Computed values

[HSE06] wurtzite GaN, vacancy–F complex (Va_Ga–F_N), charge +2, spin 3/2, about Cs symmetry, nucleus: Ga with 4 N at 1.93 to 1.94 Å, 1.93 Å from the atom with the most spin (remark: a state with opposed spins is lower; the ground state is unsure; the isotropic part lacks core polarization): A_iso(⁶⁹Ga) = -35.6 MHz, b(⁶⁹Ga) (axial hf term, A∥ = a + 2b) = -0.30 MHz
[PBEsol on HSE06 geometries] Ga1 In1 O4 Zn1 [P2/m, monoclinic], O–Hf complex (O_i–Hf_In), Ga and Zn ordered in rows, charge +2, spin 1/2, on the In site with 6 O at a mean 2.19 Å, about Cs symmetry, nucleus: Ga with 5 O at 1.86 to 2.22 Å, 2.22 Å from the atom with the most spin (remark: the isotropic part lacks core polarization): A_iso(⁶⁹Ga) = -3.21 MHz, b(⁶⁹Ga) (axial hf term, A∥ = a + 2b) = 0.41 MHz
[r2SCAN on HSE06 geometries] β-Ga2O3 [C2/m], vacancy of Ga next to interstitial H, charge -1, spin 1/2, on the Ga site with 4 O at a mean 1.84 Å, about Cs symmetry, nucleus: Ga with 6 O at 1.92 to 2.09 Å, 1.98 Å from the atom with the most spin, mean of 2 alike (remark: the isotropic part lacks core polarization; in a test radical the isotropic part was over 25% off the all-electron value): A_iso(⁶⁹Ga) = -89.8 MHz, b(⁶⁹Ga) (axial hf term, A∥ = a + 2b) = -0.83 MHz
[r2SCAN on HSE06 geometries] cubic GaP, phosphorus–gallium divacancy (Va_P–Va_Ga), charge +1, spin 1/2, about Cs symmetry, nucleus: Ga with 4 P at 2.34 to 2.38 Å, 2.35 Å from the atom with the most spin, mean of 2 alike (remark: the isotropic part lacks core polarization; in a test radical the isotropic part was over 25% off the all-electron value): A_iso(⁶⁹Ga) = -39.1 MHz, b(⁶⁹Ga) (axial hf term, A∥ = a + 2b) = 3.93 MHz